First-principles data

formula	symmetry	theory	hole mass (in the ab plane) [m_e]	hole mass (along c) [m_e]
Rb3(B12H12)Br	R-3m	DFT-r2SCAN	3.2	4.3